Simulation summary

Formula; Symmetry; Method; Remark; Highest optical phonon frequency at Γ [cm^-1]
alpha-GaPO₄; P3₁21; r²SCAN; without LO-TO splitting; 1188
τ-Al₃Ni₂₀B₆; -; r²SCAN; without LO-TO splitting; 581
K₂HAsO₄·6H₂O; Cc; r²SCAN; without LO-TO splitting; 3572
Cu₂SrSiS₄; I222; r²SCAN; "has imaginary modes; without LO-TO splitting"; 511